DFT results

1. CaTi<sub>2</sub>O<sub>5</sub> (No. 55): HSE06 theoretical band-gap energy 4.35 eV